First-principles data

Compound, Space group, Case, Method, Result
NiAl, Pm3̄m, "step kink (step edge ∥ [11̄1]) on the (110) surface, non-reconstructed vicinal (10 7 2̄), kinks 11.6 Å apart, terraces 8.5 Å wide, Al-rich kink (ΔN_Al = +0.5 vs. crystal plus terraces)", PBEsol, "kink relaxation energy (unrelaxed minus relaxed) -29 meV; broken-bond count per kink (kinked minus straight step, neighbour cut-off 2.98 Å) 0.67"
Ta, Im3̄m, "step kink (step edge ∥ [11̄1]) on the (110) surface, using the kinked (13 11 4̄) surface without reconstruction, kink separation 9.5 Å, terraces of width 9.6 Å", PBEsol, "kink relaxation energy (unrelaxed minus relaxed) 190 meV; broken-bond count per kink (kinked minus straight step, neighbour cut-off 3.41 Å) 1.33"